crystal  symmetry  case  functional  electron effective mass m* [m₀]
Ba3Ti2O3S4  P63  -  PBEsol  1.64
NaAg₃HfTe₄  P4̄3m  under uniaxial strain of +2.4% in the [001] direction  PBEsol  0.53
Mg₄Zn₃CdSe₈  C2  under uniaxial strain of +1.5% in the [001] direction  HSE06  0.17
Pb₃Cd₂S₅  C2/m  -  N12  0.34